DFT results

Formula & Space group & System & Method & Result & measured \\
\hline
LiNbS$_{3}$(11$\bar{2}$0) surface & R$\bar{3}$, #148 & 6.1 Å thick & LDA & EA 5.67 eV & - \\
PtPdGeSi(1 0 0) surface & Pmn2$_{1}$, #31 & 7.1 Å thick & LDA & theoretical E$_{gap}$ 0.00 eV & - \\
In4Sb3As & P3m1 & Sn substituting for In (site 4 of 4), 1 in 16 & PBEsol & DOS near E$_{F}$ (about ±0.4 eV) 0.112 states/eV per atom & - \\
SiO2 & P21 & (100) surface, 13.1 Å film & PBE0@PBE & EA 4.06 eV & SiO2 (phase not stated): electron affinity = 0.9 eV \\